We ran HSE06 on a (100) slab of Hg2ZnSTe2 (space group I-4m2, #119) (d_slab = 6.5 Å) and found that its ionization potential is 5.5 eV. When a neutral tellurium-site vacancy (4-fold site) in K2Te5 (space group C2/m, #12) (K-rich environment, 28 atoms per supercell) is calculated with HSE06 (remark: doubtful: it includes the strain energy of another functional's geometry), the formation energy is 0.9 eV. We ran PBEsol on a (10-10) slab of LiRhS2 (space group P-3m1, #164) (d_slab = 9.3 Å) and found that its surface energy is 1.0 J/m². When a neutral S vacancy in Cs2Cu2SSe (space group Amm2) (36-atom cell, from the pure elements) is calculated with PET-OMat-S (machine-learned potential), the formation energy is 3.4 eV. We ran r²SCAN on palladium-site lithium in Mg3PtPd2 (space group P4/mmm, #123) (x_Li = 5.56%) and found that its lattice constant a is 3.027 Å, its lattice constant c is 10.24 Å, its mean distance from the doped site to its 12 nearest neighbours is 2.863 Å and its change in volume per atom is 0.413 %. When a neutral Ga vacancy (5-fold site) in Sr3Pt4Ga7 (space group P-1) (28-atom cell) is calculated with HSE03, the density of states within about 0.4 eV of the Fermi level is 0.369 states/eV per atom. We ran PBEsol on oxygen-site nitrogen (site 3 of 4) in CaZrTi2O7 (space group C2, #5) (sublattice concentration 1/21) and found that its substitution energy is 5.5 eV. We ran LDA on indium-site zirconium (6-fold site) in Pt2In3 (space group P-3m1, #164) (sublattice concentration 1/18) and found that its density of states within about 0.4 eV of the Fermi level is 0.302 states/eV per atom. When the (001) surface of Na5BrI4 (space group I4/mmm) (15.8 Å film) is calculated with LDA, the electron affinity is 2.9 eV. When a neutral rhodium-site vacancy (next to 3 Ge and 8 Zn) in ordered RhZn2Ge0.5Si0.5 (space group P-6m2, #187) (32 atoms/cell) is calculated with PBEsol, the density of states within about 0.4 eV of the Fermi level is 0.231 states/eV per atom. We ran r2SCAN+rVV10 on a (110) slab of MgRhNiIn (space group F-43m, #216) (d_slab = 6.6 Å) and found that its density of states within about 0.2 eV of the Fermi level is 0.431 states/eV per atom. We ran r2SCAN+SOC on a neutral magnesium-site vacancy (site 1 of 3) in Mg5Pt6Al (space group Immm, #71) (24-atom host supercell, chemical potentials taken from the elemental phases) (remark: doubtful: it includes the strain energy of another functional's geometry) and found that its formation energy is 2.3 eV. When a (100) slab of ordered ZnSe0.4Te0.6 (space group Imm2, #44) (d_slab = 8.3 Å) is calculated with r²SCAN, the surface energy is 0.3 J/m². We ran HSE06 on magnesium-site copper (site 2 of 3) in ordered Mg0.625Zn0.375O (space group R-3m, #166) (x_Cu = 20%) and found that its lattice constant a is 2.984 Å, its lattice constant c is 58.92 Å, its mean distance from the doped site to its 6 nearest neighbours is 2.187 Å and its change in volume per atom is 0.644 %. We ran r2SCAN+SOC on the (110) surface of TaCu2Al (space group P4/mmm) (4.0 Å film) (remark: doubtful) and found that its density of states within about 0.2 eV of the Fermi level is 0.636 states/eV per atom. We ran SOGGA on a neutral platinum antisite on the titanium site (15-fold site) in Ti5Pt3 (space group P63/mcm, #193) (Ti-rich environment, 32 atoms per supercell) (remark: doubtful: it includes the strain energy of another functional's geometry) and found that its formation energy is 2.2 eV.